Computed values

According to DFT-r2SCAN, an O atom (bonded to 3 In; 2.94 Å from the defect) at an O vacancy holding one H (charge +1; as H on metal; the missing O was bonded to 2 In, 1 Ga and 1 Zn; nearest metals Ga at 1.8 Å, Zn at 2.1 Å, In at 2.2 Å, In at 2.5 Å and In at 3.4 Å) in amorphous In-Ga-Zn-O (In:Ga:Zn = 3:2:1) (remark: such values missed their lab check; a learned potential made the glass) has a ¹⁷O quadrupolar coupling constant C_Q of 4.60 MHz and an EFG tensor asymmetry of 0.26.